Calculated properties

When orthorhombic NiAsS (Pca21) is calculated with HSE (remark: doubtful: it includes the strain energy of another functional's geometry), the enthalpy of formation is -0.35 eV per atom.
When cubic CoNi7 (Fm-3m) is calculated with r²SCAN (remark: doubtful: it includes the strain energy of another functional's geometry), the enthalpy of formation is 0.00 eV per atom.
We ran BEEF-vdW on monoclinic CuIn3 (P21/m) (remark: doubtful: it includes the strain energy of another functional's geometry) and found that its enthalpy of formation is 0.08 eV per atom.
We ran optB88-vdW on Mo3Te2Se4 (Cm) (remark: doubtful: it includes the strain energy of another functional's geometry) and found that its enthalpy of formation is -0.45 eV per atom.
When trigonal Ba5Sr2Au2 (P-3m1) is calculated with GGA-PBEsol, the enthalpy of formation is -0.27 eV per atom.
When L21 HfPd2Sn is calculated with r²SCAN+SOC (remark: doubtful: it includes the strain energy of another functional's geometry), the enthalpy of formation is -0.70 eV per atom.
When Sc5Bi4Te (I4/m) is calculated with GAM (remark: doubtful: it includes the strain energy of another functional's geometry), the enthalpy of formation is -0.22 eV per atom.
When Cs2SiH2F4 (C2/m) is calculated with r²SCAN-L (remark: doubtful: it includes the strain energy of another functional's geometry), the enthalpy of formation is -2.25 eV per atom.
We ran r²SCAN on orthorhombic BaIn2Ga (Amm2) and found that its enthalpy of formation is -0.44 eV per atom.
We ran SCAN on monoclinic Y2LuScS6 (C2/m) (remark: doubtful: it includes the strain energy of another functional's geometry) and found that its enthalpy of formation is -2.38 eV per atom.
We ran LDA on K2Cd2SSe2 (C2/m) (remark: doubtful: it includes the strain energy of another functional's geometry) and found that its enthalpy of formation is -0.88 eV per atom.
When monoclinic Pt7Cu5 (C2/m) is calculated with PET-OMat-S (machine-learned potential), the enthalpy of formation is -0.10 eV per atom.
When orthorhombic Sc2Pt4AlSi (Amm2) is calculated with r²SCAN, the enthalpy of formation is -1.23 eV per atom.
When orthorhombic In2GaAl2As5 (Imm2) is calculated with r²SCAN, the enthalpy of formation is -0.48 eV per atom.
When rhombohedral Ca4N2ClI (R-3m) is calculated with r²SCAN, the enthalpy of formation is -1.62 eV per atom.
We ran MACE-MPA-0 (machine-learned potential) on Be3CuS4 (P-43m) and found that its enthalpy of formation is -0.78 eV per atom.
When tetragonal Ti2TaRh3 (P4/mmm) is calculated with r²SCAN, the enthalpy of formation is -0.70 eV per atom.
We ran LDA on NaCl-type CeO (remark: doubtful: it includes the strain energy of another functional's geometry) and found that its enthalpy of formation is -3.22 eV per atom.
When trigonal Ti2Mo2AlC3 (P3m1) is calculated with r²SCAN-L (remark: doubtful: it includes the strain energy of another functional's geometry), the enthalpy of formation is -0.55 eV per atom.
When tetragonal CaMgLa4Zn6 (I4/mmm) is calculated with LDA, the enthalpy of formation is -0.23 eV per atom.
We ran GGA-PBEsol on HfPd2Au6 (C2/m) and found that its enthalpy of formation is -0.35 eV per atom.
We ran HSE on orthorhombic Zr3TiNb2Sn2Pb (Amm2) and found that its enthalpy of formation is -0.30 eV per atom.
We ran r²SCAN+SOC on Y4BiTe3 (I4/mmm) (remark: doubtful: it includes the strain energy of another functional's geometry) and found that its enthalpy of formation is -1.44 eV per atom.
We ran r²SCAN on CaSnO3 (Cmcm) and found that its enthalpy of formation is -2.47 eV per atom.
When Zr4HfWPd2Si8 (Cm) is calculated with r²SCAN, the enthalpy of formation is -0.56 eV per atom.
We ran LDA on orthorhombic MgCdZn4O6 (Cmmm) and found that its enthalpy of formation is -1.95 eV per atom.
When monoclinic Pb2HgS2I2 (C2/m) is calculated with PET-MAD-S 1.6+D3(BJ) (machine-learned potential), the enthalpy of formation is -0.74 eV per atom.
We ran r²SCAN+D3(BJ) on a freestanding sheet of monoclinic Mo3S5Te (Cm) (1 layer thick) and found that its enthalpy of formation is -0.84 eV per atom.
When monoclinic AgHg2InS4 (Cm) is calculated with LDA (remark: doubtful: it includes the strain energy of another functional's geometry), the enthalpy of formation is -0.33 eV per atom.
When a freestanding sheet of orthorhombic MoReS3Te (Pmn21) (1 layer thick) is calculated with MS-B86bl (remark: doubtful: it includes the strain energy of another functional's geometry), the enthalpy of formation is -0.34 eV per atom.
When orthorhombic Zn6Te5Se (I222) is calculated with SevenNet-l3i5 (machine-learned potential), the enthalpy of formation is -0.36 eV per atom.
We ran GGA-PBEsol on monoclinic SrAu2Sn2 (P21/m) and found that its enthalpy of formation is -0.59 eV per atom.